DFT results

We ran DFT (r2SCAN) on an O atom (bonded to 2 Ga and 1 Zn; 2.94 Å from the defect) at an O vacancy holding one H (charge +1; as H on metal; the missing O was bonded to 1 In and 2 Ga; nearest metals Ga at 1.8 Å, Ga at 1.8 Å, In at 2.2 Å, Zn at 3.4 Å and In at 3.4 Å) in low-density a-InGaZnO4 (ρ = 5.53 g/cm³) (remark: not checked against measurements; a learned potential made the glass; without the cell's charged background, about 0.2 eV higher per unit of positive charge; with the core hole its sign may differ) and found that its initial-state contribution to the O 1s binding energy shift from the average over O atoms in the defect-free film is 0.36 eV and its initial-state chemical shift of the O 1s XPS binding energy from the same atom's defect-free value is 0.22 eV.

When an O atom (bonded to 3 In and 1 Zn; 3.56 Å from the defect) at an O vacancy holding one H (charge +1; as H on metal; the missing O was bonded to 2 In and 2 Zn; nearest metals Zn at 2.0 Å, In at 2.2 Å, In at 2.2 Å, Zn at 2.5 Å and Zn at 3.5 Å) in amorphous In-Ga-Zn oxide (In:Ga:Zn = 2:1:1) is calculated with DFT (r2SCAN) (remark: not checked against measurements; a learned potential made the glass; without the cell's charged background, about 0.2 eV higher per unit of positive charge; with the core hole its sign may differ), the initial-state contribution to the O 1s binding energy shift from the average over O atoms in the defect-free film is 0.62 eV and the initial-state chemical shift of the O 1s XPS binding energy from the same atom's defect-free value is 0.11 eV.

We ran DFT (r2SCAN) on an O atom (bonded to 3 In; 3.62 Å from the defect) at an O vacancy (charge 0; the missing O was bonded to 4 In; nearest metals In at 1.6 Å, In at 1.8 Å, In at 2.2 Å, In at 2.5 Å and In at 3.6 Å) in amorphous In2O3 (remark: not checked against measurements; a learned potential made the glass; with the core hole its sign may differ) and found that its initial-state contribution to the O 1s binding energy shift from the average over O atoms in the defect-free film is -0.83 eV and its initial-state chemical shift of the O 1s XPS binding energy from the same atom's defect-free value is -0.30 eV.

We ran DFT (r2SCAN) on an O atom (bonded to 2 Ga and 1 Zn; 2.55 Å from the defect) at interstitial H (charge +1; as a hydroxyl; nearest metals In at 2.7 Å, Ga at 2.7 Å, In at 2.8 Å, In at 2.8 Å and Ga at 3.2 Å) in amorphous indium gallium zinc oxide with an atomic ratio of In:Ga:Zn = 4:2:3 (remark: not checked against measurements; a learned potential made the glass; without the cell's charged background, about 0.2 eV higher per unit of positive charge; with the core hole its sign may differ) and found that its initial-state contribution to the O 1s binding energy shift from the average over O atoms in the defect-free film is 0.02 eV and its initial-state chemical shift of the O 1s XPS binding energy from the same atom's defect-free value is 0.14 eV.

When an O atom (bonded to 1 In and 3 Zn; 2.87 Å from the defect) at interstitial H (charge -1; as H on metal; nearest metals Zn at 1.7 Å, In at 1.9 Å, Zn at 2.5 Å, Zn at 3.2 Å and In at 3.3 Å) in non-crystalline In-Zn oxide of metal composition In:Zn = 1:1 is calculated with DFT (r2SCAN) (remark: not checked against measurements; a learned potential made the glass; usually not the lowest form at this charge; without the cell's charged background, about 0.2 eV higher per unit of positive charge; with the core hole its sign may differ), the initial-state contribution to the O 1s binding energy shift from the average over O atoms in the defect-free film is -0.10 eV and the initial-state chemical shift of the O 1s XPS binding energy from the same atom's defect-free value is -0.17 eV.

When an O atom (bonded to 2 In and 1 Ga; to 3 In and 1 Ga without the defect; 3.11 Å from the defect) at an O vacancy (charge +2; the missing O was bonded to 1 In and 3 Ga; nearest metals In at 2.0 Å, Ga at 2.3 Å, Ga at 2.5 Å, Ga at 2.6 Å and Ga at 2.9 Å) in non-crystalline In-Ga oxide of metal composition In:Ga = 1:1 is calculated with DFT (r2SCAN) (remark: not checked against measurements; a learned potential made the glass; without the cell's charged background, about 0.2 eV higher per unit of positive charge; with the core hole its sign may differ), the initial-state contribution to the O 1s binding energy shift from the average over O atoms in the defect-free film is 0.05 eV and the initial-state chemical shift of the O 1s XPS binding energy from the same atom's defect-free value is -0.40 eV.

We ran DFT (r2SCAN) on an O atom (bonded to 3 Ga; 2.79 Å from the defect) (the lower in shift of 2 such) at interstitial H (charge -1; as H on metal; nearest metals Ga at 1.5 Å, Ga at 2.3 Å, Ga at 3.0 Å, Ga at 3.4 Å and Ga at 3.5 Å) in non-crystalline Ga2O3 (remark: not checked against measurements; a learned potential made the glass; usually not the lowest form at this charge; includes a lasting rearrangement of the glass; without the cell's charged background, about 0.2 eV higher per unit of positive charge; with the core hole its sign may differ) and found that its initial-state contribution to the O 1s binding energy shift from the average over O atoms in the defect-free film is -0.20 eV and its initial-state chemical shift of the O 1s XPS binding energy from the same atom's defect-free value is -0.04 eV.

When an O atom (bonded to 2 In and 1 Ga; 3.27 Å from the defect) at interstitial H (charge -1; as H on metal; nearest metals In at 1.8 Å, Ga at 1.9 Å, Ga at 3.2 Å, In at 3.3 Å and Ga at 3.7 Å) in non-crystalline In-Ga oxide of metal composition In:Ga = 1:2 is calculated with DFT (r2SCAN) (remark: not checked against measurements; a learned potential made the glass; usually not the lowest form at this charge; without the cell's charged background, about 0.2 eV higher per unit of positive charge; with the core hole its sign may differ), the initial-state contribution to the O 1s binding energy shift from the average over O atoms in the defect-free film is -0.27 eV and the initial-state chemical shift of the O 1s XPS binding energy from the same atom's defect-free value is -0.34 eV.

When an O atom (bonded to 2 In and 1 Ga; 3.33 Å from the defect) at an O vacancy (charge +2; the missing O was bonded to 3 In; nearest metals In at 2.5 Å, In at 2.5 Å, In at 2.5 Å, In at 3.3 Å and Zn at 3.4 Å) in amorphous In-Ga-Zn oxide (In:Ga:Zn = 2:1:2) is calculated with DFT (r2SCAN) (remark: not checked against measurements; a learned potential made the glass; includes a lasting rearrangement of the glass; without the cell's charged background, about 0.2 eV higher per unit of positive charge; with the core hole its sign may differ), the initial-state contribution to the O 1s binding energy shift from the average over O atoms in the defect-free film is -0.03 eV and the initial-state chemical shift of the O 1s XPS binding energy from the same atom's defect-free value is 0.08 eV.

We ran DFT (r2SCAN) on an O atom (bonded to 1 Ga and 3 Zn; 3.27 Å from the defect) at an O vacancy (charge 0; the missing O was bonded to 4 Zn; nearest metals Zn at 1.7 Å, Zn at 1.8 Å, Zn at 2.0 Å, Zn at 2.1 Å and Zn at 2.8 Å) in amorphous indium gallium zinc oxide with an atomic ratio of In:Ga:Zn = 1:1:4 (remark: not checked against measurements; a learned potential made the glass; with the core hole its sign may differ) and found that its initial-state contribution to the O 1s binding energy shift from the average over O atoms in the defect-free film is 0.00 eV and its initial-state chemical shift of the O 1s XPS binding energy from the same atom's defect-free value is 0.12 eV.

When an O atom (bonded to 1 In, 1 Ga and 1 Zn; 3.51 Å from the defect) at interstitial H (charge +1; as a hydroxyl; nearest metals Ga at 2.5 Å, Ga at 2.6 Å, In at 2.9 Å, In at 3.3 Å and Zn at 3.5 Å) in amorphous indium gallium zinc oxide with an atomic ratio of In:Ga:Zn = 1:3:2 is calculated with DFT (r2SCAN) (remark: not checked against measurements; a learned potential made the glass; without the cell's charged background, about 0.2 eV higher per unit of positive charge; with the core hole its sign may differ), the initial-state contribution to the O 1s binding energy shift from the average over O atoms in the defect-free film is -0.05 eV and the initial-state chemical shift of the O 1s XPS binding energy from the same atom's defect-free value is -0.07 eV.